potassium manganese oxide K2MnO3 [Cmcm]
functional: r2SCAN
volume: 15.1 Å³/atom

2H-LiNbS2
functional: r²SCANh
energy of formation: -1.54 eV/atom